Within vdW-DF2, the (110) surface of Ti$_2$CO (I4$_1$/amd) (7.5 Å thin film) is found to have a near-Fermi-level density of states (DOS, window half-width ≈ 0.2 eV) of 0.575 states/eV per atom.

The (10$\bar{1}$0) surface of Sc$_4$RhCu$_2$Ga (R$\bar{3}$m) (5.3 Å thin film) was studied in HSE06, where its electron work function equals 3.34 eV.

AgBSe2 (I-42d) was studied in PBEsol, where its highest zone-center phonon frequency of the computed cell equals 579.8 cm-1.

Within PET-OMAD-S (machine-learned potential), Nb$_3$Si$_5$C$_8$ (P3m1) is found to have an elastic tensor component C$_{44}$ of 39.61 GPa and a Hill-averaged Poisson ratio of 0.332.

A neutral Nb-on-W antisite (next to 2 Nb and 6 W) in NbW5Mo2 (C2/m) (24-atom cell) was studied in r²SCAN, where its average outward displacement of the defect's nearest neighbors equals 0.016 Å and its largest host-atom relaxation distance equals 0.020 Å.

The (10-10) surface of Zr3PtCu2Al3 (P-62m) (17.0 Å film) was studied in HSE06, where its near-Fermi-level density of states (DOS, window half-width ≈ 0.2 eV) equals 0.365 states/eV per atom.

Boron on the gallium site ($\mathrm{B_{Ga}}$) (site 2 of 2) in CaGa$_4$O$_7$ (C2/c) (1 out of 16) was studied in PBEsol, where its computed largest E$_g$ near the Fermi energy equals 2.735 eV and its computed energy of the lowest unoccupied state relative to the highest occupied state equals 2.735 eV.

Within LDA, a two-dimensional structure of MnGeSe$_4$ (P2/m) (2-layer-thick film) is found to have an electron work function of 5.74 eV.

Rb2PdH4 (I4/mmm) was studied in HSE06, where its lattice constant a equals 6.143 Å, its c lattice constant equals 8.064 Å, its density equals 3.071 g/cc, its average nearest-neighbor distance ⟨d$_{NN}$⟩ equals 2.037 Å and its mean nearest-neighbour (NN) distance of rubidium for a coordination number of 8 equals 3.009 Å.

I substituting for Cl (site 2 of 3) in TiN3Cl3 (P-1) (1 in 12) was studied in r2SCAN+rVV10, where its energy of substitution equals 1.08 eV.

Within PBEsol, niobium on the lead site ($\mathrm{Nb_{Pb}}$) in PbO$_2$ (Pnma) (12.5% Nb substitution) is found to have a near-Fermi-level density of states (DOS, window half-width ≈ 0.4 eV) of 0.100 states/eV per atom.

A neutral vacant copper site ($\mathrm{Va_{Cu}}$) in IrCuZn$_6$ (Pmm2) (32 atoms per supercell, pure elements as reference) was studied in r²SCAN, where its defect formation energy equals 0.54 eV.

Within PBEsol, a neutral vacant silicon site ($\mathrm{Va_{Si}}$) in CaZnSi (P6$_3$/mmc) (54 atoms per supercell, pure elements as reference) is found to have a defect formation energy of 2.18 eV.

Zinc on the aluminum site ($\mathrm{Zn_{Al}}$) (next to 2 Ag and 10 Al) in AgAl$_7$ (Fm$\bar{3}$m) (1 out of 28) was studied in MS-B86bl, where its near-Fermi-level density of states (DOS, window half-width ≈ 0.4 eV) equals 0.361 states/eV per atom.

Within PBEsol, the (001) surface of ordered Sr$_{0.7}$Ca$_{0.3}$ (P$\bar{1}$) (10.2 Å thin film) is found to have a computed band gap of 0.00 eV.

Within PBEsol, a (10-11) film of Cr2Pd2C (about 7 Å thick (on the ordered crystal's own axes), with Mn for the outermost Cr) (remark: doubtful) is found to have a net magnetization of 0.35 μB/atom.

A (010)-oriented film of Cd$_2$HgTe$_3$ (~14 Å thick ({110} of the parent cubic lattice), outermost Te replaced by Se) was studied in HSE06, where its computed band gap equals 1.44 eV.

The (100) surface of ordered Cd$_{0.2}$Zn$_{0.8}$S (Imm2) (3.8 Å thin film) was studied in LDA, where its EA equals 3.64 eV.

Within SOGGA11, zinc on the indium site ($\mathrm{Zn_{In}}$) (6-fold site) in In$_2$HfSe$_3$ (P2$_1$/m) (1 out of 8) (remark: doubtful: it includes the strain energy of another functional's geometry) is found to have an energy of substitution of 0.68 eV.

LaO2 (Amm2) was studied in TM (remark: doubtful: it includes the strain energy of another functional's geometry), where its ΔH$_f$ equals -2.97 eV atom⁻¹.

The (010) surface of Y$_2$Rh$_2$In (Immm) (11.6 Å thin film) was studied in HSE06, where its electron work function equals 3.56 eV.

Within r²SCAN, CaW$_2$B$_6$ (Immm) is found to have a lattice constant a of 3.091 Å, a cell parameter along the b axis of 7.108 Å and a c lattice constant of 8.512 Å.

Within PBEsol, a neutral Cu vacancy in LiLa2CuO2S2 (P-4m2) (32-atom cell) (remark: doubtful) is found to have a total magnetic moment per cell of 0.006 Bohr magnetons and a highest spin moment of any atom of 0.001 Bohr magnetons.

Within r²SCAN, cadmium on the zinc site ($\mathrm{Cd_{Zn}}$) (site 6 of 8) in ordered ZnS$_{0.625}$Te$_{0.375}$ (P3m1) (1 out of 32) is found to have an energy of substitution of 0.18 eV.